Simulation summary

* CsRbTiF6 (P3m1), (11-20) surface plane, thickness t = 12.1 Å: PBEsol average nearest-neighbour interatomic distance 2.088 Å, distance between the top and bottom atomic planes of the slab 11.48 Å, closest atom–atom distance 1.818 Å